With HSE06, we obtain for a (1 0 1)-oriented surface of tetragonal Ti₂TaNi₂Al₅ (P4/mbm) (5.3 Å thick film) a calculated VBM–CBM gap of 0.00 eV.
Calculations on BaZn2 (Imma) with r2SCAN yield a density of states within about 0.4 eV of the Fermi energy of 0.631 states/eV per atom.
Calculations on a 2D slab of monoclinic Au₂SbF₈ (C2/m) (1 ML) with LDA (remark: doubtful: it includes the strain energy of another functional's geometry) yield a formation energy of -1.44 eV/atom.
Calculations on the (11-20) surface of TaGe2 (P6222) (9.1 Å film) with r2SCAN yield an E_surf of 1.50 J/m2.